Computed values

Formula; Symmetry; Case; Method; Result
cubic Ga8As7N; No. 216; (110)-oriented surface; r2SCAN; surface energy per unit area 0.6 J m⁻²
cubic Pb3GeTe4; No. 221; -; HSE06; computed Eg^dir 0.59 eV
tetragonal Ni5GaAs; No. 123; -; r2SCAN; "density 8.73 g/cm^3; E_compound − E_competing phases -18 meV per atom; cohesive energy 4.42 eV per atom; DOS(EF) 0.15 per eV per atom"
beta-diniobium nitride; No. 162; (20-21)-oriented surface; r2SCAN; workfunction 3.4 eV